{"compound": "P3 S1 Y4", "space_group": "I4/mmm, tetragonal", "method": "r²SCAN+rVV10", "absolute reflectance anisotropy between polarizations at 1550 nm [points]": 1}